Within HISS, the (010) surface of YAsS (Pnma) (9.4 Å film) is found to have a calculated VBM–CBM gap of 0.00 eV.
Within GW (G0W0 from r2SCAN), SnZrBr6 (C2/m) is found to have a calculated VBM–CBM gap of 3.18 eV.